Calculated properties

Zn2MnNbO6 (P1) was studied in HSE06, where its compression modulus equals 165 GPa.

Li₂Rb₂SeTe (No. 99) was studied in PBEsol, where its compression modulus equals 22 GPa.

Within PBEsol, PdCo₂Ti₂ (No. 127) is found to have a compression modulus of 194 GPa.

Within SevenNet-0 (machine-learned potential), Ba₂ZnAsBi (No. 11) is found to have a compression modulus of 26 GPa.

AgHg2TlS4 (I-42m) was studied in PBEsol, where its compression modulus equals 59 GPa.

Al₇P₃As₄ (No. 8) was studied in GFN1-xTB (tight binding), where its compression modulus equals 69 GPa.

Within MACE-MPA-0 (machine-learned potential), MnNi4Si2Ge4 (I-42m) is found to have a compression modulus of 128 GPa.

Within EAM (force field), Ag₄PdNi₃Mg (No. 44) is found to have a compression modulus of 113 GPa.

Within r²SCAN, Cr₂MoNbC₂ (No. 99) is found to have a compression modulus of 280 GPa.

Within PBEsol, ZnCaGe (No. 187) is found to have a compression modulus of 56 GPa.

AlIn₄Sb₅ (No. 119) was studied in PBEsol, where its compression modulus equals 44 GPa.

Within r²SCAN, GaZnMgPN₄ (No. 7) is found to have a compression modulus of 184 GPa.

Y2Ti2Ga2B (C2/m) was studied in PBEsol, where its compression modulus equals 86 GPa.

Within PBEsol, wurtzite HgTe (No. 186) is found to have a compression modulus of 41 GPa. Measurements on HgTe (4-coordinated) find a bulk modulus of 42.3 GPa.

Within HSE06, Ga₂AuPt (No. 164) is found to have a compression modulus of 116 GPa.

InY₄S₃ (No. 139) was studied in PET-MAD-S 1.6 (machine-learned potential), where its compression modulus equals 66 GPa.

Within SevenNet-l3i5 (machine-learned potential), InZnRhZr (No. 216) is found to have a compression modulus of 127 GPa.

Bi₄Se₃SCl₄ (No. 6) was studied in PET-OMat-S+D3(BJ) (machine-learned potential), where its compression modulus equals 25 GPa.

ScNbB3 (Cmcm) was studied in PET-MAD-S 1.6 (machine-learned potential), where its compression modulus equals 195 GPa.

Au₄KRbCs₆P₄ (No. 8) was studied in PBEsol, where its compression modulus equals 20 GPa.

Sr2CuSb (I4/mmm) was studied in PBEsol, where its compression modulus equals 38 GPa.

Within PBEsol, Zn₂RuY (No. 139) is found to have a compression modulus of 121 GPa.

Al₄RhYGe₂ (No. 166) was studied in PET-OMAD-S (machine-learned potential), where its compression modulus equals 89 GPa.

Within PBEsol, ZnCd₃Se₄ (No. 121) is found to have a compression modulus of 56 GPa.

Within PBEsol, Ta3W3Mo (R3m) is found to have a compression modulus of 266 GPa.

Within r²SCAN, SrB₂C₂ (No. 140) is found to have a compression modulus of 135 GPa.

Mg3Hf3Zr (P63/m) was studied in PBEsol, where its compression modulus equals 76 GPa.

AlGaAsSb (No. 8) was studied in PBEsol, where its compression modulus equals 71 GPa.

Within PET-MAD-S 1.6 (machine-learned potential), Na4Cd4AsP3 (P-43m) is found to have a compression modulus of 47 GPa.

Within PBEsol, Al2VO5 (Cmcm) is found to have a compression modulus of 196 GPa.

Ga₂TeSe (No. 156) was studied in PET-OMat-S+D3(BJ) (machine-learned potential), where its compression modulus equals 29 GPa.

CrNbHfN₃ (No. 12) was studied in PBEsol (remark: not the ground state), where its compression modulus equals 277 GPa.